PBEsol ΔSCF on r2SCAN+rVV10 geometries gives a surface Hf atom (bonded to 6 O and H; 1.4 Å below the adsorbate-free surface's top heavy atom) beside intact adsorbed SiH2(NHtBu)2 on clean (-111)-oriented monoclinic HfO2 surface (surface coverage 0.76 nm⁻²) (remark: its lab check passed, but had no case like this; at best metastable, as a reacted form is lower; less sure for a transition metal in a compound) a Hf 4f7/2 chemical shift referenced to the substrate's own Hf 4f7/2 line of 0.03 eV.